Calculated properties

When body-centered cubic Ba (under 3 GPa) is calculated with PET-OMAD-S (machine-learned potential), the elastic constant C11 is 10.61 GPa, the elastic constant C12 is 22.33 GPa and the elastic constant C44 is 2.97 GPa. When Ba (Im-3m) at ambient pressure is measured, the C11 is 12.6 GPa (single crystal), the C12 is 8 GPa (single crystal) and the C44 is 9.5 GPa (single crystal). We ran DFT (PBEsol) on SrZn2Sb2 (P-3m1) (remark: doubtful: the cell is unstable against strain in DFT) and found that its elastic constant C11 is 89.57 GPa, its elastic constant C12 is 33.63 GPa, its elastic constant C13 is 28.34 GPa, its elastic constant C33 is 73.77 GPa and its elastic constant C44 is -17.83 GPa.